DFT results

compound	system	theory	remark	in-plane IR intensity per cell (x + y) [km/mol]
(101) surface of α-cristobalite SiO₂ with 4.9 Q³ silanols/nm²	band of the bend of OH bonded to Si (mixed with the Si-O stretch of OH bonded to Si; one mode per cell) at the reacting site after the step O-HfCl3* + H2S → O-HfCl2(SH)* + HCl (earlier: HfCl4 binds at O-H and loses Cl as HCl), simulation cell of 1.6 nm²	DFT-PBEsol	not checked against measurements; the product may have lower forms; rough, from few k-points	120